Compound; Symmetry; System; Method; Result
tetragonal Ru4Pd4Ni; I4/mmm, no. 139; -; optB86b-vdW; density of states within about 0.2 eV of the Fermi level 1.439 states/eV per atom
monoclinic C8H6N2S6; P21/c, no. 14; pressurized to 1.5 GPa; LDA; mean electron mass 0.49 electron masses
InGa3BBi5; R3m; -; PET-MAD-S 1.6 (machine-learned potential); energy of formation 0.21 eV per atom
Eu2O2Te; P-3m1; -; GGA-PBEsol; theoretical band gap 0.00 eV